Calculated properties

We ran GGA-PBEsol on tetragonal Mg₂Rh₂Zn (P4/mbm) and found that its lowest optical phonon at the zone centre (negative if imaginary) is 77.85 cm⁻¹.
When the (110) surface of Rb2CaBr4 (C2/m) (8.2 Å film) is calculated with r2SCAN+rVV10+SOC (remark: doubtful: it includes the strain energy of another functional's geometry), the surface energy is 0.28 J/m2.